Formula & System & Theory & Remark & Oxygen-17 quadrupolar coupling C_Q [MHz] \\
\hline
a-InGaZnO$_{4}$ (cooling rate 3 K/ps) & O atom (bonded to 2 In, 1 Ga and 1 Zn at 1.88 to 2.32 Å), defect-free, quenched sample 4 & LAK on r2SCAN geometries & such values missed their lab check; a learned potential made the glass; the sign means little, as η is near 1 & -3.07 \\